{"formula": "In2GaP2As", "sg": "Immm", "case": "at 20 GPa", "xc": "r²SCAN", "N(E) within ~0.2 eV of EF [states/eV per atom]": 0.408}
{"formula": "PtAg2CuAl4", "sg": "P3m1", "xc": "HSE06", "N(E) within ~0.2 eV of EF [states/eV per atom]": 0.151}
{"formula": "Mg2Pt4B", "sg": "Cmmm, #65", "case": "(001)-plane biaxial strain: -2%", "xc": "r²SCAN", "N(E) within ~0.2 eV of EF [states/eV per atom]": 0.281, "energy difference ΔE with respect to the unstrained lattice [meV per atom]": 14.51, "⟨σ∥⟩ (tension positive) [GPa]": -8.129}
{"formula": "PuPt2Si2", "sg": "P4/nmm, #129", "case": "(001)-plane biaxial strain: +1.5%", "xc": "r²SCAN", "remark": "not the ground state", "N(E) within ~0.2 eV of EF [states/eV per atom]": 0.666, "spin polarisation near the Fermi level [%]": 39.63, "largest atomic spin magnetic moment [μ_B]": 4.981, "energy difference ΔE with respect to the unstrained lattice [meV per atom]": 4.226, "⟨σ∥⟩ (tension positive) [GPa]": 2.676}
{"formula": "NbSi2O6", "sg": "P-31m", "case": "+1.5% uniaxial strain along [0001], other dimensions held", "xc": "BLYP", "N(E) within ~0.2 eV of EF [states/eV per atom]": 0.650}
{"formula": "Ni6Ga2In", "sg": "C2/m, #12", "case": "keeping the Ni6Ga2Al lattice", "xc": "r²SCAN+rVV10", "N(E) within ~0.2 eV of EF [states/eV per atom]": 0.727}
{"formula": "Co4PtNi4", "sg": "I4/mmm, #139", "case": "-1.2% [100] uniaxial strain", "xc": "PBEsol", "N(E) within ~0.2 eV of EF [states/eV per atom]": 0.947, "spin polarisation near the Fermi level [%]": -61.88, "largest atomic spin magnetic moment [μ_B]": 1.676, "energy difference ΔE with respect to the unstrained lattice [meV per atom]": 1.662, "applied uniaxial stress (σ > 0 for tension) [GPa]": -3.977}
{"formula": "MoInO2", "sg": "R-3m", "xc": "LDA", "N(E) within ~0.2 eV of EF [states/eV per atom]": 0.458, "Fermi velocity averaged over the Fermi surface [10⁵ m/s]": 5.758}
{"formula": "IrSn2", "sg": "Fm-3m", "xc": "r²SCAN", "N(E) within ~0.2 eV of EF [states/eV per atom]": 0.414, "Fermi velocity averaged over the Fermi surface [10⁵ m/s]": 8.017}
{"formula": "V4TiC5", "sg": "R-3m, #166", "case": "external pressure of 6 GPa", "xc": "MN15-L", "N(E) within ~0.2 eV of EF [states/eV per atom]": 0.339}
{"formula": "HfSn2", "sg": "Cmcm", "xc": "optB88-vdW", "remark": "doubtful", "N(E) within ~0.2 eV of EF [states/eV per atom]": 0.353}
{"formula": "HfCd", "sg": "P4/nmm, #129", "xc": "HSE06", "N(E) within ~0.2 eV of EF [states/eV per atom]": 0.357, "Fermi velocity averaged over the Fermi surface [10⁵ m/s]": 6.413}
{"formula": "AuPb", "sg": "P21/m, #11", "xc": "r²SCAN", "N(E) within ~0.2 eV of EF [states/eV per atom]": 0.398, "Fermi velocity averaged over the Fermi surface [10⁵ m/s]": 10.12}
{"formula": "Ca4AgTiN2", "sg": "Amm2, #38", "case": "keeping the Ca4AgSnN2 lattice", "xc": "SOGGA", "N(E) within ~0.2 eV of EF [states/eV per atom]": 0.524, "spin polarisation near the Fermi level [%]": 38.15, "largest atomic spin magnetic moment [μ_B]": 1.662}
{"formula": "Co4PtPd2Ni3", "sg": "P4mm, #99", "xc": "LDA", "N(E) within ~0.2 eV of EF [states/eV per atom]": 1.375, "spin polarisation near the Fermi level [%]": -68.58, "largest atomic spin magnetic moment [μ_B]": 1.755}
{"formula": "BaNiGe2", "sg": "Cmcm, #63", "xc": "HSE06", "N(E) within ~0.2 eV of EF [states/eV per atom]": 0.460}